Simulation summary

Calculations on trigonal ScGaN2 (11-20) (No. 156) (10.1 Å film) with PET-OMat-S (machine-learned potential) yield a surface energy of 1.3 J/m2.
Calculations on hexagonal LaHg2 (11-20) (No. 191) (7.5 Å film) with DFT (PBEsol) yield a surface energy of 1.0 J/m2.
Calculations on rhombohedral HfTiSi2 (11-20) (No. 166) (5.7 Å film) with PET-OMAD-S (machine-learned potential) yield a surface energy of 2.1 J/m2.
Calculations on trigonal AlBP2 (11-20) (No. 156) (10.5 Å film) with PET-OMAD-S (machine-learned potential) yield a surface energy of 0.7 J/m2.
With DFT (PBEsol), we obtain for monoclinic zirconium titanate (100) (No. 12) (12.2 Å film) a surface energy of 0.9 J/m2.
Calculations on the (100) surface of Au3Bi (Pmmn) (7.0 Å film) with PBE+D4 (remark: doubtful: it includes the strain energy of another functional's geometry) yield a surface energy of 1.1 J/m2.
Measurements on Ag (Fm-3m) find a mean surface energy of 1.14 J/m². Calculations on face-centered cubic silver (111) (7.2 Å film) with PET-OMat-S (machine-learned potential) yield a surface energy of 0.7 J/m2.
Calculations on the (11-20) surface of AuCuSn2 (P-3m1) (6.3 Å film) with PBEsol+D3 (remark: doubtful: it includes the strain energy of another functional's geometry) yield a surface energy of 1.4 J/m2.